First-principles data

Compound  Symmetry  Case  Method  Remark  Work function [eV]
(0001)-oriented rhombohedral Ti3Mo2 surface  R-3m  d_slab = 4.6 Å  r²SCAN  -  3.65
(10-10)-oriented trigonal NbV5 surface  P-3m1  d_slab = 7.4 Å  AM05  -  3.34
HfAu2Zn  -  (110)-oriented film, ≈9 Å thick, Hf → Zr substitution at the outermost Hf sites  optPBE-vdW  -  4.68
Sc2Cu2Bi  P4/mbm  (101) surface, 10.0 Å film  HSE  -  3.26
YNi2Ga  -  (11-20)-oriented film, ca. 12 Å thick, in the ordered crystal's own setting, outermost Ga sites occupied by Sn  vdW-DF-cx  -  4.42
(110)-oriented tetragonal NbV4W5 surface  P4/mmm  d_slab = 4.4 Å  r²SCAN  -  4.67
(100)-oriented tetragonal AgIn8 surface  I4/mmm  d_slab = 9.8 Å  HSE  -  3.89
Mg2Ni3As  P63/mmc  (10-10) surface, 8.6 Å film  HSE  -  3.85
(10-11)-oriented trigonal ScAl2Si2 surface  P-3m1  d_slab = 9.3 Å  r²SCAN  -  3.67
AcPtI  -  neutral I_Pt in a sheet, 24 atoms per supercell  HSE  doubtful  4.41
(0001)-oriented hexagonal CrRh2 surface  P63/mmc  d_slab = 12.7 Å  LDA  -  4.94
(110)-oriented tetragonal Nb2MoCo surface  P4/mmm  d_slab = 6.7 Å  GGA-PBEsol  -  4.62